InGaZnO4 (amorphous), O atom (bonded to 2 In and 1 Ga; 2.82 Å from the defect) at interstitial H (charge -1; as H on metal; nearest metals Ga at 1.6 Å, Zn at 2.9 Å, Ga at 3.2 Å, In at 3.2 Å and Ga at 3.3 Å) | HSE06 on r2SCAN geometries (remark: such values missed their lab check; a learned potential made the glass; usually not the lowest form at this charge) | ¹⁷O quadrupolar coupling constant C_Q 3.98 MHz